Computed values

PBEsol predicts that the (100) surface of intermetallic NiAgCu2 (#139) (9.3 Å thick film) has a WF of 4.75 eV.
PBEsol predicts that the (0001) surface of Ba3RhC3N3 (#176) (11.5 Å thick film) has a WF of 2.07 eV.
PBEsol predicts that the (100) surface of ZrZn2Sb (I-4m2) (7.9 Å film) has a WF of 4.06 eV.
r2SCAN gives the (101) surface of TaW4Mo5 (P4/mmm) (12.4 Å film) a WF of 3.94 eV.
LDA predicts that the (001) surface of intermetallic NiCuAl (#63) (7.6 Å thick film) has a WF of 4.93 eV.
HSEsol predicts that the (010) surface of intermetallic Ti7Nb3 (#12) (9.2 Å thick film) has a WF of 4.66 eV.
PBEsol predicts that the (110) surface of intermetallic MgTiIrAl (#216) (8.8 Å thick film) has a WF of 4.02 eV.
LDA predicts that the (100) surface of strontium palladium gold arsenide SrPdAuAs2 (#129) (8.9 Å thick film) has a WF of 4.31 eV.